DFT results

According to PET-MAD-S 1.6 (machine-learned potential), cubic Ag1 F6 Ge1 Tl1 (F-43m) has an incompressibility of 49 GPa.
At the GGA-PBEsol level, rhombohedral Mo2 Nb3 Ta2 (R-3m) shows an incompressibility of 215 GPa.
According to MACE-MPA-0 (machine-learned potential), tetragonal Ni1 Pd12 Sn3 (P4/mmm) has an incompressibility of 146 GPa.
According to PET-OMat-S (machine-learned potential), tetragonal As6 Ba4 Bi1 Mg8 Sn1 (I-42m) has an incompressibility of 39 GPa.
At the MACE-MPA-0 (machine-learned potential) level, rhombohedral Cu1 Lu1 O2 (R-3m) shows an incompressibility of 130 GPa.
According to MACE-MPA-0 (machine-learned potential), cubic Co1 Cu4 W1 (F-43m) has an incompressibility of 204 GPa.
At the HSEsol level, tetragonal Ni1 Os1 Sc2 (P4/mmm) shows an incompressibility of 148 GPa.
At the PET-OMat-S (machine-learned potential) level, tetragonal Ca1 Pd2 Pt1 (P4/mmm) shows an incompressibility of 106 GPa.
At the PET-OMAD-S+D3(BJ) (machine-learned potential) level, orthorhombic Be3 S1 Te3 Zn1 (Imm2) (Cm atomic arrangement with 42% mixed pairs) shows an incompressibility of 67 GPa.
At the MACE-MPA-0+D3(BJ) (machine-learned potential) level, monoclinic In2 Li2 S6 Si1 (Cc) shows an incompressibility of 35 GPa.
At the rVV10 level, monoclinic Pt1 S4 Sn1 (P2/m) shows an incompressibility of 45 GPa.
At the GGA-PBEsol level, hexagonal Ag3 Nb4 (P6/mmm) (lattice fixed to that of Nb4Cu3) shows an incompressibility of 328 GPa.
According to GGA-PBEsol, tetragonal Al4 Cu1 Ir3 La2 (P-4m2) has an incompressibility of 127 GPa.
According to r2SCAN meta-GGA, rhombohedral F6 In1 Tl1 (R-3) has an incompressibility of 27 GPa.
According to PET-OMat-S (machine-learned potential), tetragonal B1 Ge1 Ni4 (P4/mmm) (lattice fixed to that of Ni4BSi) has an incompressibility of 226 GPa.
According to MACE-MPA-0 (machine-learned potential), rhombohedral Co1 Pd2 Pt1 S6 (R-3) has an incompressibility of 80 GPa.
At the PET-MAD-S 1.6 (machine-learned potential) level, rhombohedral Bi1 Sc2 Se1 (R3m) shows an incompressibility of 68 GPa.
At the GGA-PBEsol level, BaNpO3 (Pm-3m) shows an incompressibility of 131 GPa.
According to SevenNet-0 (machine-learned potential), triclinic ordered CuSn0.5Si0.5H6 (P-1) has an incompressibility of 45 GPa.
At the SevenNet-0 (machine-learned potential) level, orthorhombic Co1 Ge2 Ni3 Si2 (Amm2) shows an incompressibility of 189 GPa.
According to MACE-MPA-0 (machine-learned potential), monoclinic Ag2 Au1 Rb1 S2 (C2/m) (C2/m atomic arrangement with 33% mixed pairs) has an incompressibility of 13 GPa.
According to GGA-PBEsol, CoTe (I4/m) has an incompressibility of 107 GPa.
At the r2SCAN meta-GGA level, rhombohedral Al2 Bi1 Sb1 (R-3m) shows an incompressibility of 59 GPa.
According to SevenNet-0 (machine-learned potential), orthorhombic Au1 Cu2 Ge1 Te4 (Aem2) has an incompressibility of 52 GPa.
According to SevenNet-0 (machine-learned potential), tetragonal Ni2 Pd1 Ti1 (P4/mmm) (remark: doubtful: it relaxed to a cell whose proportions differ from the given one's by over 8%) has an incompressibility of 178 GPa.
At the MACE-MPA-0 (machine-learned potential) level, rhombohedral B2 Ge1 Hg1 O6 (R-3) shows an incompressibility of 128 GPa.
According to r2SCAN meta-GGA, hexagonal Ga4 N3 Sb1 (P6_3mc) has an incompressibility of 117 GPa.
At the DFT-LDA level, tetragonal Ca1 Co1 Ni1 Si2 (I-4m2) shows an incompressibility of 127 GPa.
According to PET-MAD-S 1.6 (machine-learned potential), orthorhombic F5 Sr1 Y1 (Immm) has an incompressibility of 60 GPa.
According to r2SCAN meta-GGA, orthorhombic ordered InP0.2As0.6Sb0.2 (Imm2) has an incompressibility of 56 GPa.
At the PET-OMat-S (machine-learned potential) level, rhombohedral C3 Ge5 Si7 Sn1 (R3m) shows an incompressibility of 88 GPa.
At the r²SCAN+rVV10 level, trigonal Mo1 Nb1 Se6 W1 (P3m1) shows an incompressibility of 50 GPa.